DFT results

Compound; Symmetry; Theory; Remark; Result
Sr2ScAlO5; #46; DFT (r2SCAN); signs depend on the cell's orientation; "d15 coefficient -8.5 pC/N; d24 coefficient -2.3 pC/N; d31 coefficient -4.0 pC/N; d32 coefficient -1.6 pC/N; d33 coefficient 1.0 pC/N"
MgZn2S3; #36; DFT (r2SCAN); signs depend on the cell's orientation; "d15 coefficient 6.3 pC/N; d24 coefficient 5.4 pC/N; d31 coefficient 2.3 pC/N; d32 coefficient 2.4 pC/N; d33 coefficient -4.5 pC/N"
C2H2O4Pb; #19; r²SCAN+rVV10 and r²SCAN; signs depend on the cell's orientation; "d14 coefficient -6.6 pC/N; d25 coefficient 5.9 pC/N; d36 coefficient -18.4 pC/N"
SrCl2·6H2O; #150; r²SCAN+rVV10 and r²SCAN; signs depend on the cell's orientation; "d11 coefficient -0.4 pC/N; d14 coefficient 1.6 pC/N"
plumboselite (Pb3O2(SeO3)); -; r²SCAN+rVV10 and r²SCAN; signs depend on the cell's orientation; "d15 coefficient -23.6 pC/N; d24 coefficient -7.3 pC/N; d31 coefficient 6.0 pC/N; d32 coefficient -3.7 pC/N; d33 coefficient 3.1 pC/N"
SrFeRhO6; P312; r²SCAN+U and HSE06; signs depend on the cell's orientation; "d14 coefficient -2.1 pC/N; d22 coefficient -2.3 pC/N"
MgZnTe2; #26; r²SCAN+rVV10 and r²SCAN; signs depend on the cell's orientation; "d15 coefficient -5.8 pC/N; d24 coefficient -4.6 pC/N; d31 coefficient -1.0 pC/N; d32 coefficient -1.4 pC/N; d33 coefficient 1.8 pC/N"
ZnGa2Se3S; P1; DFT (r2SCAN); signs depend on the cell's orientation; "d11 coefficient -0.3 pC/N; d12 coefficient 0.1 pC/N; d13 coefficient 0.1 pC/N; d14 coefficient -1.5 pC/N; d15 coefficient -1.1 pC/N; d16 coefficient 0.1 pC/N"
Cu2InAlS4; #121; DFT (r2SCAN); signs depend on the cell's orientation; "d14 coefficient -6.2 pC/N; d36 coefficient -2.7 pC/N"
ZnGaPS; #160; DFT (r2SCAN); signs depend on the cell's orientation; "d15 coefficient 0.6 pC/N; d22 coefficient 0.2 pC/N; d31 coefficient 0.2 pC/N; d33 coefficient 0.0 pC/N"
ZnSe; #186; DFT (r2SCAN); signs depend on the cell's orientation; "d15 coefficient -0.5 pC/N; d31 coefficient -0.2 pC/N; d33 coefficient 0.2 pC/N"
MnGa2TeS3; #1; r²SCAN and HSE06; signs depend on the cell's orientation; "d21 coefficient 0.1 pC/N; d22 coefficient -1.4 pC/N; d23 coefficient 0.8 pC/N; d24 coefficient -0.1 pC/N; d25 coefficient 1.5 pC/N; d26 coefficient -1.5 pC/N"